Calculations on IrCo3Si4 (R3) with GFN1-xTB (tight binding) yield a wavenumber of the lowest-lying optical phonon at the Brillouin zone centre (negative if imaginary) of 123.4 cm⁻¹.